First-principles data

tetragonal Zr-Pt-Cu compound ZrPt6Cu (P4/mmm), neutral Zr vacancy (V(Zr)), 32-atom cell by r2SCAN -> density of states within about 0.4 eV of the Fermi level 0.825 states/eV per atom
tetragonal U-Ni-In compound U2Ni2In (P4/mbm), Al incorporated on the In sublattice (Al(In)), 1 in 6 by PBEsol -> density of states within about 0.4 eV of the Fermi level 2.399 states/eV per atom, net spin moment of the cell 13.27 μB, largest spin moment on one atom 1.015 μB
WC-type niobium(III) nitride, Y incorporated on the Nb sublattice (Y(Nb)), 1 in 18 by HSE06 -> density of states within about 0.4 eV of the Fermi level 0.209 states/eV per atom
orthorhombic titanium indium nitride (Ti3InN) (Cmmm), neutral interstitial N (N(i)), 30-atom cell by r2SCAN -> density of states within about 0.4 eV of the Fermi level 0.628 states/eV per atom
SrIr2Si2 (I4/mmm), neutral Ir-on-Si antisite, 45-atom cell by r2SCAN+SOC -> density of states within about 0.4 eV of the Fermi level 0.344 states/eV per atom
orthorhombic V-W-Sn compound VW4Sn (Amm2) by r2SCAN -> density of states within about 0.4 eV of the Fermi level 0.654 states/eV per atom, energy of mixing from V5Sn and W5Sn in the Cmmm structure 10.55 meV/atom
tetragonal lanthanum titanium aluminum germanide (LaTiAlGe2) (I-4m2), vanadium incorporated on the Ti sublattice, 1 in 5 by HSE06 -> density of states within about 0.4 eV of the Fermi level 0.430 states/eV per atom, spin polarisation near the Fermi level -2.54 %, net spin moment of the cell 1.949 μB, largest spin moment on one atom 2.543 μB
cubic Ta-Co compound TaCo7 (Fm-3m), neutral Co on the Ta site (Co(Ta)), 32-atom cell by PBEsol -> density of states within about 0.4 eV of the Fermi level 1.184 states/eV per atom, spin polarisation near the Fermi level -46.28 %, net spin moment of the cell 38.3 μB, largest spin moment on one atom 1.775 μB
CdSnAsP (I212121) by MS-PBEl -> density of states within about 0.4 eV of the Fermi level 0.075 states/eV per atom, energy of mixing from CdSnAs2 and CdSnP2 in the P-4m2 structure 2.572 meV/atom
trigonal yttrium palladium phosphide (Y2Pd6P3) (P31m), As incorporated on the P sublattice (As(P)), 1 in 9 by HSE06 -> density of states within about 0.4 eV of the Fermi level 0.362 states/eV per atom
orthorhombic Ba-Ag-In compound BaAg2In2 (Cmme) by r2SCAN+SOC -> density of states within about 0.4 eV of the Fermi level 0.576 states/eV per atom
monoclinic GaB3N2P2 (Cm) by rev-vdW-DF2 -> density of states within about 0.4 eV of the Fermi level 0.104 states/eV per atom
orthorhombic titanium niobium germanide (Ti3Nb3Ge4) (Amm2) by r2SCAN+rVV10 -> density of states within about 0.4 eV of the Fermi level 0.410 states/eV per atom
orthorhombic platinum germanide (Pt3Ge2) (Cmcm), Ta incorporated on the Ge sublattice (Ta(Ge)) (7-fold site), 1 in 12 by HSE03 -> density of states within about 0.4 eV of the Fermi level 0.306 states/eV per atom
orthorhombic Pu-Zn-Ga compound PuZnGa (Imma) by HSE06 -> density of states within about 0.4 eV of the Fermi level 0.529 states/eV per atom, spin polarisation near the Fermi level 32.61 %, largest spin moment on one atom 5.091 μB
hexagonal ordered W0.2Mo0.8N (P-6m2), neutral N vacancy (V(N)) (site 2 of 3), 40-atom cell by optB88-vdW -> density of states within about 0.4 eV of the Fermi level 0.522 states/eV per atom
Ti2VSi3 (Amm2) by r2SCAN -> density of states within about 0.4 eV of the Fermi level 0.594 states/eV per atom
cubic Ni-Cu-Al compound NiCuAl2 (Fm-3m), Fe incorporated on the Al sublattice (Fe(Al)), 1 in 16 by PBEsol -> density of states within about 0.4 eV of the Fermi level 0.320 states/eV per atom, spin polarisation near the Fermi level -12.24 %, net spin moment of the cell 2.984 μB, largest spin moment on one atom 2.576 μB
monoclinic Co-Ag-Cu compound Co3Ag2Cu3 (Cm), neutral Co on the Ag site (Co(Ag)) (site 2 of 2), 24-atom cell by HSE12 -> density of states within about 0.4 eV of the Fermi level 0.234 states/eV per atom
orthorhombic La-Ru-Ga compound La5Ru2Ga (Fmmm) by mBEEF -> density of states within about 0.4 eV of the Fermi level 0.862 states/eV per atom
orthorhombic iridium nickel silicide (IrNi3Si2) (Pmc2_1), neutral Si vacancy (V(Si)) (next to 1 Ir and 8 Ni), 24-atom cell by r2SCAN+SOC -> density of states within about 0.4 eV of the Fermi level 0.628 states/eV per atom
tetragonal Y-Ru-In compound Y5RuIn4 (P4/mmm) by BEEF-vdW -> density of states within about 0.4 eV of the Fermi level 0.615 states/eV per atom
Au4AgCu2Sn5 (P3m1), neutral Cu vacancy (next to 3 Ag, 2 Au and 3 Sn), 36-atom cell by r2SCAN+D3(BJ) -> density of states within about 0.4 eV of the Fermi level 0.369 states/eV per atom
tetragonal Ca-Hf-Pd compound CaHf3Pd12 (P4/mmm), W incorporated on the Hf sublattice (W(Hf)) (site 1 of 2), 1 in 6 by PBEsol -> density of states within about 0.4 eV of the Fermi level 0.314 states/eV per atom